DFT results

## reaction Si2H6* → 2 SiH3* on Si-terminated CoSi2(111) precovered with 3.6 CO per nm², lateral cell area: 1.12 nm²
optB88-vdW//rev-vdW-DF2 results
remark: not checked against measurements
ΔE_rxn (species adsorbed separately): -0.66 eV

## bare Mo(110), reaction HfCp2Cl2 → C10H9Cl2Hf* + H* (by C-H scission; HfCp2Cl2 = dichlorobis(cyclopentadienyl)hafnium), 1.12 nm² cell
RPBE//r2SCAN+rVV10 results
remark: not checked against measurements
ΔE, separated reactants → adsorbed products, annealed surface: -1.48 eV

## bare tungsten(110), reaction Hf(NMe2)4 → Hf(NMe2)3* + NMe2* (Hf(NMe2)4 = tetrakis(dimethylamido)hafnium) at a full inhibitor layer of acetylacetone (enol) (bound by Hacac → C5H7O2* + ½ H2; 2.7 per nm²), slab cell with a surface area of 1.48 nm²
rev-vdW-DF2//r2SCAN+rVV10 results
remark: not checked against measurements; the inhibitors move aside, over an unknown barrier
ΔE, separated reactants → adsorbed products: 0.11 eV

## H-terminated Si(001)-(2×1) except at the reaction site, reaction Br* + H* → HBr(g) (recombinative desorption) at the two atoms of one dimer (Ge-Br and Ge-H), lateral cell area of 2.36 nm²
ωB97M-V//r2SCAN+rVV10 results
remark: not checked against measurements
reaction energy with products at infinite separation: 2.48 eV
energy change of reaction up to the adsorbed products: 2.04 eV
energy required to desorb the gaseous product: 0.44 eV

## bond scission in adsorbed SiClF2 yielding SiF2* + Cl* on the Si/Ti-terminated (131) plane of the C54 polymorph of TiSi2 (Miller indices for a < b < c)
rev-vdW-DF2 results
remark: not checked against measurements
ΔE_rxn (species adsorbed separately): -0.53 eV

## hydroxylated monoclinic ZrO2(-111), with 4.5 bridging OH per nm², etch step HCl(g) → Cl (on 1 Zr) + H (on 1 O) (HCl splitting its H-Cl bond, starting over Zr and O), 1.33 nm² slab model
r2SCAN+rVV10 results
remark: not checked against measurements
ΔE (separated reactants → product): -1.58 eV

## cyclo[C(CH2)CHCHCHCH]* → cyclo[C(CH)CHCHCHCH]* + H* on Rh(111)
r2SCAN+rVV10//rev-vdW-DF2 results
remark: not checked against measurements; the slab's lower magnetic state isn't used
ΔE_rxn (species adsorbed separately): 0.44 eV

## otherwise clean adatom-terminated Si(111)(2×2), reaction Cl* + H* → HCl(g) (recombinative desorption) at an adatom and the nearest rest atom (Si-Cl and Si-H), lateral cell area of 1.54 nm²
RPBE//r2SCAN+rVV10 results
remark: not checked against measurements
reaction energy with products at infinite separation: 2.23 eV
energy change of reaction up to the adsorbed products: 2.11 eV
energy required to desorb the gaseous product: 0.12 eV

## bond scission of adsorbed OCHNCHO that gives CHNCHO* and O* on copper (111)
r2SCAN+rVV10//rev-vdW-DF2 results
remark: not checked against measurements
ΔE_rxn (species adsorbed separately): 1.69 eV

## α-cristobalite SiO2(101) with 4.9 Q3 silanols (single Si-OH) per nm², reaction La-O-H* + Hf(NMe2)4 → La-O-Hf(NMe2)3* + HNMe2 (next cycle's ligand exchange; following O-H* + LaCp3 → O-La(C5H5)2* + CpH and then O-La(C5H5)2* + H2O → O-La(C5H5)(OH)* + CpH and then O-La(C5H5)(OH)* + H2O → O-La(OH)2* + CpH; the grafted La is bonded to two O and two OH of the surface), lateral cell area of 1.63 nm²
rev-vdW-DF2//r2SCAN+rVV10 results
remark: not checked against measurements
net reaction energy including product desorption, from separated reactants to separated products: -1.60 eV
reaction energy ΔE, separated reactants → adsorbed products (before desorption): -2.73 eV
energy required to desorb the gaseous product: 1.12 eV

## amorphous MoO3 with an OH density of 4.1 nm⁻², as a model of native Mo oxide, reaction AcOH → OAc* + H* (by O-H scission; AcOH = acetic acid), slab cell with a surface area of 1.46 nm²
optB88-vdW//r2SCAN+rVV10 results
remark: not checked against measurements; one patch of a glass that a learned potential made
ΔE, separated reactants → adsorbed products: -0.58 eV

## reaction AlH* → Al* + H* on Al-terminated γ-TiAl(110)
rev-vdW-DF2 results
remark: this method puts whole depositions too far uphill
ΔE_rxn (species adsorbed separately): 0.15 eV

## the reaction cyclo[CH(O)CHCH2CH2CHCH]* + O* → cyclo[CH(O)CHCH2CHCHCH]* + OH* on Ir(211)
rev-vdW-DF2 results
remark: not checked against measurements
ΔE_rxn (species adsorbed separately): -0.47 eV

## the reaction SiHBr* → SiH* + Br* on Si-terminated ZrSi2(021) (axes c < a < b)
RPBE//rev-vdW-DF2 results
remark: not checked against measurements
ΔE_rxn (species adsorbed separately): -0.67 eV

## scission of surface-bound CH2CCH into surface-bound CH2C and CH on the Al/Rh termination of RhAl(110)
rev-vdW-DF2 results
remark: not checked against measurements
ΔE_rxn (species adsorbed separately): 1.12 eV

## the reaction Al(Me-amd)Cl2* → AlCl2* + Me-amd* on Al/Sc-terminated Al3Sc(111), Me-amd: N,N'-dimethylacetamidinate
optB88-vdW//rev-vdW-DF2 results
remark: this method puts whole depositions too far uphill; a pose with a barely broken bond is lower
ΔE_rxn (species adsorbed separately): -0.02 eV

## NiSi(111), Ni/Si-terminated: cyclo[C(CH2CH3)(SiI3)CHCHCHCH]* → cyclo[C(CH2CH3)(SiI2)CHCHCHCH]* + I*
optB88-vdW//rev-vdW-DF2 results
remark: not checked against measurements
ΔE_rxn (species adsorbed separately): -1.79 eV

## cyclo[CH(CH2CH3)CH2CH2CH2CH2]* → cyclo[C(CH2CH3)CH2CH2CH2CH2]* + H* on Ru(10-15)
r2SCAN+rVV10//rev-vdW-DF2 results
remark: not checked against measurements
ΔE_rxn (species adsorbed separately): -0.43 eV

## amorphous Si3N4 film surface with NH2 and NH site densities of 4.3 and 4.3 nm⁻², respectively, reaction NMe3 → C3H9N* (in which the surface's N-Si bond parts; NMe3 = trimethylamine), slab cell with a surface area of 1.16 nm²
HSE06-D3(BJ)//r2SCAN+rVV10 results
remark: not checked against measurements; its edge-sharing tetrahedra may be unusually reactive; one patch of a glass that a learned potential made; other bonds change too; the slab has a lower form
ΔE, separated reactants → adsorbed products: -0.40 eV

## SiClI2* → SiClI* + I* step on the Si-terminated PtSi(011) slab (axes b < a < c)
r2SCAN+rVV10//rev-vdW-DF2 results
remark: not checked against measurements; a bond is so stretched that an adsorbate may be little more than its pieces
ΔE_rxn (species adsorbed separately): -0.19 eV

## hydroxylated wurtzite ZnO(0001) (5.6 bridging OH nm⁻²), reaction O-H* + SiH2Cl2 → O-SiH2Cl* + HCl (first ligand exchange), lateral cell area of 1.08 nm²
RPBE//r2SCAN+rVV10 results
remark: not checked against measurements; the polar slab has an unscreened field
energy change from the separated reactants to the separated products, at the energetically preferred site found: -0.17 eV

## surface reaction RuHF4* + H* → RuF4* + H2* on the Al-terminated RuAl(100) surface
RPBE//rev-vdW-DF2 results
remark: this method puts whole depositions too far uphill
ΔE_rxn (species adsorbed separately): 0.08 eV

## otherwise clean pseudomorphic Ge0.875Sn0.125(001)-2×1 on Ge (−1.9% in-plane strain), reaction H* + H* → H2(g) (recombinative desorption) at the two atoms of one dimer (Ge-H and Ge-H), lateral cell area of 2.56 nm²
r2SCAN+rVV10 results
remark: not checked against measurements; one random arrangement of the alloy; other bonds change too; the surface rearranged as it relaxed
reaction energy with products at infinite separation: 1.20 eV
energy change of reaction up to the adsorbed products: 1.14 eV
energy required to desorb the gaseous product: 0.06 eV

## the reaction CH2OH* → CHOH* + H* on Ru/Si-terminated CsCl-type RuSi(110)
RPBE//rev-vdW-DF2 results
remark: not checked against measurements
ΔE_rxn (species adsorbed separately): 0.04 eV

## bond scission of adsorbed Nb(CH3)2 that gives Nb(CH3)* and CH3* on the Si-terminated (10-12) surface of NbSi2
r2SCAN+rVV10//rev-vdW-DF2 results
remark: this method puts whole depositions too far uphill; a bond is so stretched that an adsorbate may be little more than its pieces
ΔE_rxn (species adsorbed separately): -0.51 eV

## La2Si2O7 (amorphous), reaction Si-O + H2O → Si-OH + H-O of one molecule with one Si-O bond, attack at Si with 4 O nearest neighbors, breaking a typical 1.59 Å bond to O, which has 1 Si and 2 La neighbors and bond angles of 95° and 119° with that bond
r2SCAN on r2SCAN+rVV10 geometries results
remark: the same calculation in r2SCAN+rVV10 missed its lab check on reaction energies; a learned potential made the glass; other bonds change too; the search is unsure in glasses with a metal; the attacked bond doesn't fully break
reaction energy relative to the gas-phase molecule and the pristine glass (negative = exothermic): 0.86 eV

## fluorinated monoclinic HfO2(001), with 7.6 bridging F per nm², etch step HCl(g) → Cl (on 1 Hf) + H (on 1 O) (HCl splitting its H-Cl bond, starting over Hf and O), A = 1.06 nm² per surface cell
HSE06-D3(BJ)//r2SCAN+rVV10 results
remark: not checked against measurements; the surface is metastable, as it has a lower form
ΔE_rxn (separated reactants → product): -1.44 eV

## reaction Mo(NH3)(Cp)* → Mo(NH2)(Cp)* + H* on Mo/N-terminated β-Mo2N(001)
r2SCAN+rVV10//rev-vdW-DF2 results
remark: this method puts whole depositions too far uphill
ΔE_rxn (species adsorbed separately): -1.47 eV

## the reaction Ta((CH3)3CNH)N* + H* → TaN* + (CH3)3CNH2* on N-terminated ε-TaN(10-11)
rev-vdW-DF2 results
remark: this method puts whole depositions too far uphill
ΔE_rxn (species adsorbed separately): 1.08 eV

## amorphous Al2O3 with 7.2 F per nm², reaction MoOCl4 → MoOCl3* + Cl*, 1.11 nm² cell
rev-vdW-DF2//r2SCAN+rVV10 results
remark: not checked against measurements; one patch of a glass that a learned potential made; the slab has a lower form
ΔE, separated reactants → adsorbed products: -0.86 eV

## hydroxylated β-Ga2O3 substrate, (010) face, OH site density 5.8 nm^-2 (terminal) and 5.8 nm^-2 (bridging), reaction O-GaMe2* + O → O-GaMe(CH2)* + OH (hydrogen abstraction by a radical; following O-H* + GaMe3 → O-GaMe2* + CH4; the grafted Ga is bonded to one O and one OH of the surface), lateral cell area of 1.37 nm²
r2SCAN+rVV10 results
remark: not checked against measurements; its electronic state is in doubt
reaction energy ΔE, separated reactants → adsorbed products (before desorption): -1.11 eV
energy required to desorb the gaseous product: 0.70 eV

## the reaction AlH2I* → AlHI* + H* on Al-terminated Al3Ti(110)
optB88-vdW//rev-vdW-DF2 results
remark: this method puts whole depositions too far uphill
ΔE_rxn (species adsorbed separately): 0.08 eV